CuAgO2 [#98] by DFT (PBEsol) → calculated band-gap energy 0.0 eV
Ti2Ga3 [P4/m], (110) surface, 17.6 Å film by HSE06 hybrid DFT → calculated band-gap energy 0.0 eV
BaRhPtIn2 [#129] by r2SCAN meta-GGA → calculated band-gap energy 0.0 eV
InGa2As2Sb [#8], (0 1 0) surface, 4.2 Å film by HSE06 hybrid DFT → calculated band-gap energy 2.0 eV